DFT results

optB88-vdW//rev-vdW-DF2 predicts that Ru(C2H5)Cp(CO)2 adsorbed on Ru(10-15) precovered with 8.9 O per nm² (1.69 nm² cell) (remark: the same calculation in rev-vdW-DF2 missed its lab check on clean surfaces; the layer rearranges into a higher form than its reference, and a lower one may exist; the layer has a lower arrangement that the search missed; the search may have missed a lower arrangement of the layer; it binds differently on the clean surface) has a ΔE$_{ads}$ relative to the clean surface (positive = weaker adsorption) of 1.27 eV.

r²SCAN+rVV10 predicts that Ag(111)-supported Zn6 cluster (most stable cluster geometry obtained, surface reaction not included) (remark: this method missed its lab check) has an E$_b$ = [n E$_{adatom}$/slab − E$_{cluster}$/slab − (n − 1) E$_{slab}$]/n of 0.32 eV, a detachment energy of one atom to an isolated adatom of 0.57 eV, a formation energy per atom with respect to bulk metal of 0.29 eV, an E$_b$/n relative to isolated gas-phase atoms (positive = bound) of 1.40 eV, an E_4 + E_2 − E$_N$ (adsorbed clusters, N the total number of atoms) of 0.95 eV and an E_3 + E_3 − E$_N$ (adsorbed clusters, N the total number of atoms) of 0.71 eV.

r²SCAN gives oxygen interstitial close to the amorphous HfO$_2$/amorphous InGaZnO$_4$ interface (1.1 Å into the amorphous HfO2 from interface 2, bonded to 1 Hf + 1 O + 1 Zn at charge +2, bonded to 3 Hf at charge -2, Fermi level at the VBM of amorphous InGaZnO4, against O2 molecules) (remark: one site in one model; its depth differs with its charge; not checked against measurements) a formation energy of the defect with charge q = +1 of 0.83 eV.

r²SCAN with HSE06 band edges predicts that Se on O's site in wurtzite BeO [P63mc] has a zero-phonon energy for electron capture at a centre of charge +1 of 7.14 eV, a reorganisation energy λ for electron capture by a centre of charge +1 of 1.43 eV, a mean phonon energy of the q → q − 1 electron-capture transition with q = +1 of 92 meV, a lower-bound estimate of the Huang–Rhys parameter S for electron trapping in charge state +1 of 15.7, a classical barrier for electron capture by multiphonon emission at a center of charge +1 of 5.69 eV and a luminescence band width at room temperature for capture of an electron by the defect with charge +1 of 0.88 eV.

HSE06 predicts that interstitial H near the interface of HfO2 on In-terminated InP(001) (4.5 Å into the InP from interface 2, the lower cation-terminated (001) face of InP against HfO2, bonded to 1 H at charge +1, bonded to 1 In at charge -1) (remark: one site in one model; a metastable level; its depth differs with its charge; this method missed its lab check) has a thermodynamic charge transition level ε(0/-1) referenced to the InP valence band maximum of 1.03 eV, a thermodynamic transition level (0/-1), energy below the conduction band edge of InP of 0.30 eV, an E(0/-1) − E$_V$, with E$_V$ of amorphous HfO$_2$ of 2.55 eV and an E$_C$ − E$_t$ (0/-1, a-HfO$_2$) of 3.00 eV.

r²SCAN molecular dynamics gives the recoil ejection of O from the surface of initially bare Al(100), then modified (added O: 0.8 per nm²) (kick along the outward normal to the O atom, which has 3 O-Al bonds to the surface and is outermost, 1.27 nm² cell at 0 K, one trajectory after a recoil of 9.129 eV) an O height change z(61.21 fs) − z(0) of 3.52 Å.

harmonic transition-state theory on r²SCAN+rVV10//rev-vdW-DF2 gives the reaction MoH2Cp2* → MoHCp2* + H* on Mo(321) precovered with 1.8 (Cp) per nm² (supercell area of 1.67 nm²) (remark: the same calculation in rev-vdW-DF2 missed its lab check on clean surfaces' barriers; any barrier to entering the layer is left out; may be too fast, as any rise to the separated fragments isn't counted) a log10 of the reactive sticking probability at 300 °C, assuming no blocking by the layer of 0.0.

r²SCAN predicts that V migration by the interstitial mechanism in rutile SnO2 [P42/mnm] (path: the lowest for long-range travel along one line, charge +4) (remark: the supercell may bias an open shell's anisotropy; not checked against measurements) has a minimum eigenvalue of ΔP$_{ij}$ = P$_{ij}$(saddle) − ⟨P$_{ij}$(ground state)⟩, averaged over orientations, P being the elastic dipole tensor (positive for expansion) of 3.2 eV, a ΔP$_2$ (ΔP$_1$ ≤ ΔP$_2$ ≤ ΔP$_3$), principal values of the saddle-point elastic dipole minus the orientation-averaged ground-state dipole, positive = expansive of 4.3 eV and a maximum eigenvalue of the elastic dipole difference P$_{saddle}$ − ⟨P$_{gs}$⟩, with ⟨ ⟩ the average over orientations (positive = expansive) of 4.3 eV.